First-principles data

LuOI [P4/nmm] was studied in HSE06+D3(BJ) (remark: doubtful: it includes the strain energy of another functional's geometry), where its formation energy equals -3.06 eV/atom. the Dy-Cu-Au compound Dy2CuAu [Fm-3m] was studied in r²SCAN, where its formation energy equals -0.35 eV/atom. the beryllium sulfide BeS [P42/mnm] was studied in BEEF-vdW, where its formation energy equals -1.06 eV/atom. Measurements on BeS (F-43m) find a formation enthalpy of -233.9 kJ/mol (298 K). the Mo-V-Al compound MoVAl6 [P4/mmm] was studied in r2SCAN-L, where its formation energy equals -0.32 eV/atom.